Calculated properties

CoSi (P2_13, cubic), germanium-on-silicon substitution by DFT (r2SCAN) (remark: not checked against measurements) → defect formation energy relative to the lowest-energy Ge site at the Co-rich limit where a native defect becomes spontaneous 0.00 eV, defect formation energy relative to the lowest-energy Ge site at the Si-rich limit where a native defect becomes spontaneous 0.00 eV, ΔEf relative to the most stable Ge site (midpoint chemical potentials) 0.00 eV